DFT results

Task: estimate the HSE06 hybrid DFT result for the (11-20) surface of SrGa2Si2 (P-3m1) (4.2 Å film).
Answer: computed band gap 0.94 eV